Computed values

Formula, Space group, Case, Method, Result, lab value
Au4Hf, P21/m, -, DFT-r2SCAN, formation energy -0.43 eV/atom, -
TaBa2TlO6, R-3, -, DFT-r2SCAN, electronic permittivity by r2SCAN 4.89, -
Ca2NH, R-3m, -, DFT-r2SCAN, density 2.48 g/cm³; energy above competing phases -49 meV/atom; cohesive energy 3.77 eV/atom, -
TaRbOCl4, C2, -, r²SCAN+rVV10, formation energy -2.19 eV/atom, -
Ta2LuB6, P6/mmm, -, DFT-r2SCAN, density 11.53 g/cm³; energy above competing phases 18 meV/atom; cohesive energy 7.18 eV/atom; states at Fermi level 0.19 per eV per atom, -
SrTeO3, Ama2, -, DFT-r2SCAN, theoretical least direct gap 2.13 eV, -
CdCsP, P4/nmm, -, r²SCAN+rVV10, formation energy -0.49 eV/atom, -
HgCdS2, Ibam, "gap: HSE06, wavelength: 589, thickness: 500", r²SCAN+rVV10 with independent particles and HSE06's gap, electronic permittivity by independent particles 6.32, -
BaN6, P63/m, -, DFT-r2SCAN, volume 24.8 Å³/atom, -
UZr3C4, I4/mmm, -, "phonons alone in r²SCAN, at 300 K", mean free path of electrons at 300 K in r2SCAN 7.7 nm, -
SnInTlTe4, I222, -, DFT-HSE06, theoretical band gap 1.32 eV, -
PdBa, Cmcm, -, anisotropic Eliashberg theory in PBEsol, superconducting temperature by anisotropic Eliashberg theory 0.0 K, -
ThCa2S3, P-3m1, -, DFT-r2SCAN, least plasma energy over polarisations 0.24 eV; share of sunlight that a flat surface absorbs 59 %; transmittance of daylight through a film 200 nm thick 4 %, -
SnIn2MgP4, I-42m, -, r²SCAN+rVV10, formation energy -0.38 eV/atom, -
Na2TiWO6, P-1, -, DFT-HSE06, net magnetic moment 0.00 μB/atom, -
CsPbF3, R3c, -, r²SCAN+rVV10, density 6.15 g/cm³; energy above competing phases 8 meV/atom; cohesive energy 4.05 eV/atom, CsPbF3 (Pm-3m): density = 6 g/cm³